Relaxed structures from a DFT study of B on Ga's site next to a vacancy of N in GaN (P63mc)

They can include metastable forms, forms that only their symmetry keeps from distorting, and reference structures, such as a clean host or a free molecule. Many lattices were held, and may come from another functional. Learned potentials proposed many of the starting structures, and made any amorphous part.

A supercell with the defect (1 B, 35 Ga and 35 N atoms, charge +3), relaxed in r2SCAN:
71
Lattice="-7.9599 2.7574 5.1846 7.9599 -2.7574 5.1846 4.7759 8.2721 5.1846" pbc="T T T"
N -0.001 1.833 1.965
Ga 1.603 0.933 2.543
Ga -1.595 0.961 2.615
N 6.381 -1.83 4.539
N 1.579 0.906 4.495
N -3.167 3.696 4.543
N 3.166 3.674 4.539
N -1.624 0.937 4.555
N 4.782 0.941 4.56
N 0.011 3.663 4.559
Ga 4.748 -0.877 5.197
Ga 0.005 1.827 5.2
Ga 3.148 1.788 5.197
Ga 6.427 1.766 5.192
Ga -3.178 1.889 5.209
Ga -1.573 4.584 5.201
Ga 1.574 4.591 5.211
Ga 4.784 4.205 5.3
Ga 2.866 7.531 5.304
B -5.936 2.085 5.357
N 6.449 7.398 6.834
N 6.381 1.837 7.136
N -3.16 1.853 7.144
N -4.757 4.604 7.141
N 1.588 4.608 7.149
N 4.785 4.587 7.14
N 7.96 4.608 7.148
N 3.188 7.362 7.145
N 4.751 -0.92 7.158
N 0.041 1.805 7.171
N 3.166 1.825 7.157
N -1.571 4.592 7.152
N 0.001 7.402 7.168
Ga 7.985 6.446 7.732
Ga 4.829 6.461 7.653
Ga -1.577 0.932 7.764
Ga 1.609 0.867 7.84
Ga 4.786 0.934 7.78
Ga 7.967 0.915 7.792
Ga -3.167 3.691 7.79
Ga 0.013 3.654 7.785
Ga 3.146 3.668 7.793
Ga 6.407 3.659 7.797
Ga 9.54 3.671 7.762
Ga -4.79 6.434 7.762
Ga -1.572 6.426 7.759
Ga 1.564 6.428 7.806
Ga -0.034 9.235 7.84
N 0.043 3.597 9.737
N 3.15 3.66 9.732
N 6.372 3.667 9.736
N 9.529 3.67 9.725
N -1.562 6.423 9.717
N 4.78 6.439 9.651
N 7.964 6.448 9.687
N 1.534 6.477 9.744
N 1.652 0.633 9.854
N -0.22 9.381 9.853
Ga 4.763 4.568 10.29
Ga 3.154 7.366 10.296
Ga 6.382 7.361 10.302
Ga 0.053 1.753 10.407
Ga 3.221 1.832 10.391
Ga 1.571 4.608 10.383
Ga 7.907 4.628 10.384
Ga -0.049 7.436 10.405
N 1.591 4.6 12.331
N 4.778 4.575 12.302
N 3.169 7.359 12.306
N 6.37 7.351 12.284
Ga 4.77 6.428 12.546

A supercell with the defect (1 B, 35 Ga and 35 N atoms, charge +3), relaxed in HSE06:
71
Lattice="-7.9599 2.7574 5.1846 7.9599 -2.7574 5.1846 4.7759 8.2721 5.1846" pbc="T T T"
N -0.001 1.834 1.966
Ga 1.604 0.936 2.54
Ga -1.595 0.964 2.616
N 6.38 -1.832 4.542
N 1.58 0.906 4.494
N -3.165 3.696 4.544
N 3.169 3.676 4.542
N -1.623 0.939 4.555
N 4.781 0.942 4.56
N 0.013 3.664 4.561
Ga 4.746 -0.874 5.195
Ga 0.007 1.828 5.198
Ga 3.146 1.788 5.195
Ga 6.428 1.763 5.193
Ga -3.174 1.892 5.211
Ga -1.571 4.584 5.202
Ga 1.576 4.592 5.211
Ga 4.785 4.189 5.308
Ga 2.849 7.541 5.313
B -5.929 2.088 5.359
N 6.452 7.4 6.835
N 6.381 1.837 7.136
N -3.157 1.853 7.146
N -4.756 4.606 7.143
N 4.785 4.586 7.14
N 7.961 4.607 7.149
N 3.186 7.363 7.146
N 4.751 -0.92 7.158
N 0.04 1.804 7.172
N 3.167 1.824 7.157
N -1.571 4.593 7.153
N 1.588 4.608 7.151
N -0.001 7.401 7.168
Ga 7.988 6.445 7.729
Ga 4.825 6.459 7.655
Ga -1.575 0.93 7.765
Ga 1.609 0.865 7.836
Ga 4.786 0.933 7.781
Ga 7.969 0.915 7.793
Ga -3.166 3.691 7.79
Ga 0.012 3.654 7.785
Ga 3.144 3.666 7.794
Ga 6.408 3.658 7.798
Ga 9.543 3.672 7.762
Ga -4.787 6.436 7.763
Ga -1.574 6.427 7.76
Ga 1.561 6.427 7.807
Ga -0.035 9.236 7.836
N 0.043 3.596 9.738
N 3.15 3.658 9.732
N 6.371 3.667 9.735
N 9.531 3.674 9.728
N -1.566 6.423 9.72
N 4.779 6.439 9.656
N 7.965 6.448 9.686
N 1.533 6.476 9.745
N 1.654 0.633 9.856
N -0.217 9.382 9.855
Ga 4.762 4.563 10.287
Ga 3.148 7.37 10.293
Ga 6.385 7.363 10.296
Ga 0.051 1.753 10.409
Ga 3.225 1.832 10.393
Ga 1.572 4.606 10.383
Ga 7.903 4.628 10.382
Ga -0.051 7.433 10.407
N 1.593 4.601 12.333
N 4.778 4.578 12.301
N 3.171 7.358 12.305
N 6.369 7.351 12.28
Ga 4.771 6.429 12.517

A supercell with the defect (1 B, 35 Ga and 35 N atoms, charge +3), relaxed in PBEsol:
71
Lattice="-7.9599 2.7574 5.1846 7.9599 -2.7574 5.1846 4.7759 8.2721 5.1846" pbc="T T T"
N 0 1.834 1.966
Ga 1.603 0.934 2.544
Ga -1.595 0.963 2.615
N 6.381 -1.829 4.538
N 1.58 0.907 4.496
N -3.167 3.696 4.542
N 3.165 3.674 4.538
N -1.623 0.938 4.554
N 4.782 0.94 4.559
N 0.011 3.663 4.56
Ga 4.747 -0.878 5.198
Ga 0.006 1.827 5.201
Ga 3.148 1.788 5.198
Ga 6.426 1.765 5.194
Ga -3.176 1.889 5.21
Ga -1.572 4.583 5.202
Ga 1.574 4.591 5.212
Ga 4.784 4.199 5.302
Ga 2.858 7.534 5.306
B -5.933 2.087 5.357
N 6.452 7.4 6.835
N 6.381 1.836 7.137
N -3.159 1.853 7.144
N -4.757 4.604 7.142
N 1.588 4.608 7.149
N 4.785 4.586 7.141
N 7.96 4.608 7.148
N 3.187 7.363 7.146
N 4.751 -0.92 7.158
N 0.041 1.805 7.171
N 3.167 1.825 7.157
N -1.572 4.591 7.152
N 0 7.402 7.168
Ga 7.985 6.445 7.732
Ga 4.829 6.461 7.652
Ga -1.576 0.932 7.764
Ga 1.609 0.867 7.84
Ga 4.786 0.933 7.78
Ga 7.968 0.915 7.793
Ga -3.167 3.69 7.79
Ga 0.012 3.654 7.785
Ga 3.146 3.668 7.793
Ga 6.408 3.658 7.797
Ga 9.541 3.672 7.762
Ga -4.789 6.434 7.762
Ga -1.572 6.426 7.759
Ga 1.564 6.427 7.806
Ga -0.033 9.235 7.84
N 4.78 6.439 9.65
N 0.043 3.598 9.737
N 3.149 3.66 9.732
N 6.372 3.666 9.736
N 9.527 3.67 9.724
N -1.561 6.423 9.716
N 7.964 6.448 9.687
N 1.534 6.476 9.744
N 1.652 0.635 9.853
N -0.219 9.38 9.851
Ga 4.763 4.567 10.289
Ga 3.153 7.366 10.294
Ga 6.382 7.361 10.301
Ga 0.053 1.754 10.408
Ga 3.223 1.832 10.392
Ga 1.571 4.607 10.383
Ga 7.905 4.629 10.385
Ga -0.048 7.435 10.405
N 1.591 4.6 12.332
N 4.778 4.575 12.302
N 3.168 7.359 12.306
N 6.37 7.352 12.284
Ga 4.77 6.428 12.539

A supercell with the defect (1 B, 35 Ga and 35 N atoms, charge +3), relaxed in RPBE:
71
Lattice="-7.9599 2.7574 5.1846 7.9599 -2.7574 5.1846 4.7759 8.2721 5.1846" pbc="T T T"
N -0.002 1.834 1.966
Ga 1.601 0.928 2.543
Ga -1.596 0.958 2.614
N 6.388 -1.834 4.536
N 1.58 0.905 4.496
N -3.171 3.693 4.539
N 3.166 3.682 4.535
N -1.627 0.933 4.556
N 4.782 0.94 4.559
N 0.009 3.661 4.559
Ga 4.751 -0.883 5.197
Ga 0.004 1.826 5.199
Ga 3.15 1.792 5.197
Ga 6.425 1.772 5.191
Ga -3.185 1.885 5.206
Ga -1.575 4.582 5.2
Ga 1.572 4.59 5.212
Ga 4.785 4.235 5.287
Ga 2.893 7.515 5.291
B -5.947 2.079 5.353
N 6.442 7.394 6.826
N 6.38 1.839 7.134
N -3.163 1.852 7.143
N -4.76 4.602 7.14
N 1.589 4.61 7.15
N 4.786 4.594 7.135
N 7.96 4.609 7.149
N 3.195 7.359 7.141
N 4.751 -0.922 7.158
N 0.041 1.805 7.169
N 3.165 1.827 7.158
N -1.573 4.591 7.151
N 0.005 7.403 7.167
Ga 7.98 6.447 7.732
Ga 4.835 6.463 7.654
Ga -1.577 0.934 7.762
Ga 1.607 0.869 7.843
Ga 4.786 0.933 7.776
Ga 7.966 0.915 7.791
Ga -3.169 3.69 7.789
Ga 0.013 3.655 7.783
Ga 3.15 3.671 7.791
Ga 6.404 3.66 7.796
Ga 9.539 3.67 7.761
Ga -4.792 6.433 7.76
Ga -1.568 6.426 7.757
Ga 1.57 6.43 7.804
Ga -0.033 9.233 7.843
N 4.782 6.439 9.649
N 0.042 3.597 9.736
N 3.15 3.66 9.732
N 6.373 3.667 9.738
N 9.536 3.666 9.722
N -1.56 6.431 9.713
N 7.964 6.449 9.687
N 1.535 6.48 9.745
N -0.237 9.377 9.849
N 1.64 0.623 9.852
Ga 4.764 4.572 10.296
Ga 3.16 7.362 10.302
Ga 6.38 7.358 10.31
Ga 0.054 1.754 10.407
Ga 3.216 1.829 10.388
Ga 1.57 4.61 10.38
Ga 7.914 4.629 10.384
Ga -0.048 7.439 10.405
N 1.59 4.6 12.328
N 4.778 4.576 12.313
N 3.171 7.357 12.317
N 6.368 7.35 12.293
Ga 4.771 6.427 12.586
